Computed values

compound & space group & system & functional & mean distance to the nearest neighbour [Å] & mean distance from the Cd site to its 14 nearest neighbours [Å] \\
\hline
Ti2Ni4CdGa & P4/mmm & on the lattice of Ti2Ni4InGa & r2SCAN meta-GGA & 2.560 & 2.816 \\